Simulation summary

Compound; System; Method; Remark; Result
Ir(111) with 8.8 O/nm² on the terrace; etch step *IrO2 + *O → IrO3(g) (the Ir is an adatom, and takes O from the terrace), cell area 1.02 nm²; rev-vdW-DF2//r2SCAN+rVV10; "not checked against measurements; a higher saddle may lie on the way; its electronic state is in doubt; the open-shell product is less sure"; overall activation energy with desorption included, taken as the largest climb from any state to a later one 2.10 eV
silicon ingress at the (100) face of copper; 1.7 Si nm⁻², incorporation from the most stable surface site into the most stable subsurface site (2.15–4.3 Å deep); BEEF-vdW on rescaled rev-vdW-DF2 geometries; "not checked against measurements; a whole plane shifted sideways, so it may depend on the slab's size; the saddle leads to a state with a displaced host atom"; overall activation barrier Ea (not ZPE-corrected) 2.09 eV
hydroxylated monoclinic HfO₂(001) surface bearing 7.6 bridging OH per nm²; "reaction O-H* + O-Ta(NMe2)4* → (O)2Ta(NMe2)3* + HNMe2 (later ligand exchange; following O-H* + Ta(NMe2)5 → O-Ta(NMe2)4* + HNMe2; the grafted Ta is bonded to two O and one OH of the surface), simulation cell of area 1.06 nm²"; HSE06-D3(BJ)//r2SCAN+rVV10; "r2SCAN+rVV10 missed its lab check on barriers; a higher saddle may lie on the way; other bonds change too; the path ends above the lowest product, and the step's own rise may be far lower"; effective barrier with desorption included (largest climb from any state to a later one along the reaction path) 0.85 eV
outdiffusion of carbon at the ZrSi₂(021) surface with Si termination; axis convention c < a < b, Γ_C = 1.6 nm⁻², subsurface (0–2.58 Å) to surface, between the most stable sites; r2SCAN+rVV10 on rescaled rev-vdW-DF2 geometries; "not checked against measurements; a host atom moved far off its site"; overall activation barrier Ea (not ZPE-corrected) 1.11 eV